First-principles data

We ran transition-state theory on r2SCAN+rVV10 on the reaction O-H* + GeCl4 → O-GeCl3* + HCl on amorphous Al2O3 surface bearing 7.2 OH groups per nm² (1.11 nm² surface unit cell, gas-phase pressure of 10 Pa) (remark: not checked against measurements; one patch of a glass that a learned potential made; the slab has a lower form) and found that its Arrhenius activation energy of the gaseous product's desorption step, 250 °C is 0.33 eV, its log10 A (s⁻¹) for desorption of the gaseous product at 250 °C is 14.4 and its base-10 logarithm of the product desorption rate constant in s⁻¹ at 250 °C is 11.2.

When the reaction O-H* + MoO2(acac)2 → O-MoO2(acac)* + Hacac (MoO2(acac)2 = bis(acetylacetonato)dioxomolybdenum) on amorphous Ta2O5 surface bearing 4.7 OH groups per nm² (1.27 nm² surface unit cell, gas-phase pressure of 10 Pa) is calculated with transition-state theory on ωB97M-V//r2SCAN+rVV10 (remark: not checked against measurements; one patch of a glass that a learned potential made; the slab has a lower form), the Arrhenius activation energy of the gaseous product's desorption step, 250 °C is 1.09 eV and the base-10 logarithm of the product desorption rate constant in s⁻¹ at 250 °C is 8.1.

We ran transition-state theory on optB88-vdW//r2SCAN+rVV10 on the reaction N-H* + BCl3 → N-BCl2* + HCl on amorphous Si3N4 with 4.3 NH2 and 4.3 NH per nm² (1.16 nm² cell, gas at 10 Pa) (remark: not checked against measurements; its edge-sharing tetrahedra may be unusually reactive; one patch of a glass that a learned potential made; the adsorbed by-product has given its proton to another atom; the slab has a lower form) and found that its Arrhenius activation energy of the gaseous product's desorption step, 250 °C is 0.72 eV and its base-10 logarithm of the product desorption rate constant in s⁻¹ at 250 °C is 9.3.

We ran transition-state theory on rev-vdW-DF2//r2SCAN+rVV10 on the reaction O-H* + HfCp(NMe2)3 → O-Hf(C5H5)(NMe2)2* + HNMe2 (HfCp(NMe2)3 = (cyclopentadienyl)tris(dimethylamido)hafnium) on m-ZrO2(-111) hydroxylated with 4.5 bridging OH nm⁻² (1.33 nm² surface unit cell, gas-phase pressure of 10 Pa) (remark: not checked against measurements; a lower, reacted state exists) and found that its Arrhenius activation energy of the gaseous product's desorption step, 250 °C is 1.10 eV and its base-10 logarithm of the product desorption rate constant in s⁻¹ at 250 °C is 7.2.

When the reaction C4H9S* + H2 → BuSH + H* at a full inhibitor layer of butanethiol (bound by BuSH → C4H9S* + ½ H2; 6.1 per nm²) on clean (111) surface of copper (1.48 nm² surface unit cell, gas-phase pressure of 10 Pa) is calculated with transition-state theory on r2SCAN+rVV10 (remark: this method missed its lab check on layers' densities and losses), the Arrhenius activation energy of the gaseous product's desorption step, 250 °C is 0.86 eV, the log10 A (s⁻¹) for desorption of the gaseous product at 250 °C is 17.9 and the base-10 logarithm of the product desorption rate constant in s⁻¹ at 250 °C is 9.6.

We ran transition-state theory on ωB97M-V//r2SCAN+rVV10 on the reaction OH* + triazole → C2H2N3* + H2O (triazole = 1,2,4-triazole) on amorphous HfO2 surface bearing 6.7 OH groups per nm² (1.19 nm² surface unit cell, gas-phase pressure of 10 Pa) (remark: not checked against measurements; one patch of a glass that a learned potential made) and found that its Arrhenius activation energy of the gaseous product's desorption step, 250 °C is 0.67 eV and its base-10 logarithm of the product desorption rate constant in s⁻¹ at 250 °C is 10.7.

When the reaction O-H* + Ru(EtCp)2 → O-Ru(EtCp)* + EtCpH (Ru(EtCp)2 = bis(ethylcyclopentadienyl)ruthenium) at a full inhibitor layer of (dimethylamino)dimethyl(3,3,3-trifluoropropyl)silane (bound by SiMe2(C2H4CF3)(NMe2) + H* → SiC5H10F3* + C2H7N; 0.7 per nm²) on model SiOCH: methylated a-SiO2, 2.8 Si-CH3 nm⁻², 1.4 OH nm⁻² (1.45 nm² surface unit cell, gas-phase pressure of 10 Pa) is calculated with transition-state theory on optB88-vdW//r2SCAN+rVV10 (remark: not checked against measurements; includes a rearrangement of the surface; one patch of a glass that a learned potential made; the slab may have a lower form; with estimated vibrations), the Arrhenius activation energy of the gaseous product's desorption step, 250 °C is 1.43 eV and the base-10 logarithm of the product desorption rate constant in s⁻¹ at 250 °C is 5.4.

We ran transition-state theory on rev-vdW-DF2//r2SCAN+rVV10 on the reaction OH* + BuSH → SBu* + H2O (BuSH = butanethiol) on amorphous TiO2 surface bearing 4.1 OH groups per nm² (1.46 nm² surface unit cell, gas-phase pressure of 10 Pa) (remark: not checked against measurements; one patch of a glass that a learned potential made) and found that its Arrhenius activation energy of the gaseous product's desorption step, 250 °C is 0.61 eV and its base-10 logarithm of the product desorption rate constant in s⁻¹ at 250 °C is 10.9.